Simulation summary

| Crystal | Symmetry | System | Theory | Result |
|---|---|---|---|---|
| Ge₄SiC | P3m1, #156 | at 5 GPa | GFN1-xTB (tight binding) | near-Fermi-level density of states (DOS, window half-width ≈ 0.2 eV) 0.137 states/eV per atom |
| cuprous oxide | Imma, #74 | biaxially strained by -0.5% in the (010) plane | PBEsol | near-Fermi-level density of states (DOS, window half-width ≈ 0.2 eV) 0.113 states/eV per atom; E(ε) − E(0) 0.297 meV per atom; mean in-plane normal stress in the tension-positive convention -0.438 GPa |
| NiTa2Se6 | C2/m | - | r²SCAN+rVV10 | near-Fermi-level density of states (DOS, window half-width ≈ 0.2 eV) 0.165 states/eV per atom |
| WPt₂S₄Se₂ | P3m1, #156 | - | HSE06 | near-Fermi-level density of states (DOS, window half-width ≈ 0.2 eV) 0.074 states/eV per atom |